| Formula | Space group | Theory | Result | lab value |
|---|---|---|---|---|
| O1 Rb4 Sb2 Sr2 | I4/mmm, No. 139 | DFT (PBEsol) | density 4.51 g/cm³ | - |
| double perovskite Ba2ScSbO6 | - | r²SCAN+rVV10 | density 6.49 g/cm³; signed distance to the hull of all other phases (positive above) -150 meV per atom; cohesion energy 5.90 eV/atom | Ba2ScSbO6 (tetragonal): density 6.54 g/cm³ |
| thallium lead telluride (Tl4PbTe3) | I4/mcm, No. 140 | r²SCAN+rVV10 | density 9.04 g/cm³; signed distance to the hull of all other phases (positive above) -27 meV per atom; cohesion energy 2.90 eV/atom | density 9.07 g/cm³ (tetragonal, experimental density) |
| spinel cadmium indate | - | r2SCAN meta-GGA | density 6.93 g/cm³; signed distance to the hull of all other phases (positive above) -17 meV per atom; cohesion energy 4.16 eV/atom | density 6.92 g/cm³ (spinel, powder) |
| YCuSnS3 | Cmcm | r2SCAN meta-GGA | density 4.79 g/cm³; signed distance to the hull of all other phases (positive above) 50 meV per atom; cohesion energy 4.54 eV/atom | - |
| tantalum disilicide | I4/mmm, No. 139 | r²SCAN+rVV10 | density 9.10 g/cm³; signed distance to the hull of all other phases (positive above) 82 meV per atom; cohesion energy 6.40 eV/atom; total density of states (TDOS) at EF 0.26 per eV per atom | TaSi2 (P6222): density 9.14 g/cm³ (given as specific gravity) |
| Np1 O6 Sb1 | R-3, No. 148 | DFT (PBEsol) | density 6.57 g/cm³ | - |
| RuIr4PtBe4 | P4/mmm | DFT (PBEsol) | density 16.10 g/cm³; total density of states (TDOS) at EF 0.41 per eV per atom | - |
| B1 O4 Sb1 | I-4, No. 82 | r2SCAN meta-GGA | density 4.13 g/cm³; cohesion energy 5.08 eV/atom | - |
| Cs3Ca2Br7 | I4/mmm | r²SCAN+rVV10 | density 3.74 g/cm³; signed distance to the hull of all other phases (positive above) 3 meV per atom; cohesion energy 3.65 eV/atom | - |
| NaSbO2 | C2/m | r2SCAN meta-GGA | density 4.69 g/cm³; signed distance to the hull of all other phases (positive above) 83 meV per atom | - |
| CsCaHF2 | P4/mmm | r²SCAN+rVV10 | density 3.85 g/cm³; signed distance to the hull of all other phases (positive above) 2 meV per atom; cohesion energy 4.13 eV/atom | - |